DFT results

Task: estimate the r2SCAN shifted to the HSE06 gap result for LaLiO2 (P21/c, no. 14).
Answer: refractive index in the long-wavelength limit 1.97, optical permittivity ε_opt 3.90, refractive index at a wavelength of 589 nm 2.01, static electronic birefringence 0.018, birefringence value (Δn) at λ = 589 nm 0.019 and Abbe's number 38

Task: estimate the DFT (r2SCAN) result for MgZn2-type Ru2Tm.
Answer: bulk modulus B 187 GPa

Task: estimate the r2SCAN+U result for Cr3NiO24P6Te2 (P1, no. 1).
Answer: Te 5s PDOS per atom integrated over occupied states 1.7, DOS-weighted average of E − E_VBM over occupied Te 5s states -10.43 eV, Te 5p PDOS per atom integrated over occupied states 2.0, DOS-weighted average of E − E_VBM over occupied Te 5p states -5.06 eV, O 2p PDOS per atom integrated over occupied states 5.0 and DOS-weighted average of E − E_VBM over occupied O 2p states -3.98 eV

Q: What does DFT (r2SCAN) give for AgBaLaSi3 (Fmmm, no. 69)?
A: The Ag 4d PDOS per atom integrated over occupied states is 9.8, the DOS-weighted average of E − E_F over occupied Ag 4d states is -5.67 eV, the Si 3p PDOS per atom integrated over occupied states is 3.2 and the DOS-weighted average of E − E_F over occupied Si 3p states is -3.12 eV.

Task: estimate the DFT (r2SCAN) result for AuBa2In2 (C2/m, no. 12).
Answer: ε′(633 nm) -0.56 and imaginary relative permittivity (2nk) at 633 nm 11

Q: What does r2SCAN+rVV10 give for Br6MgTbTl (P-31c, no. 163)?
A: The electron band mass is 1.10 m₀.

Task: estimate the DFT (r2SCAN) result for AuCuZn4 (C2/m, no. 12).
Answer: Fermi-level DOS projected onto Cu 3d orbitals (per eV per Cu atom) 0.053, Fermi-level DOS projected onto Au 5d orbitals (per eV per Au atom) 0.044 and Fermi-level DOS projected onto Zn 3d orbitals (per eV per Zn atom) 0.005

Q: What does r2SCAN+U give for Fr2I6Np (Fm-3m, no. 225)?
A: The magnetic moment per atom is 0.00 Bohr magnetons per atom.